r²SCAN predicts that ZrTiCo2P2 (space group P-4m2) (remark: without LO-TO splitting) has a highest zone-center phonon of 391 cm-1.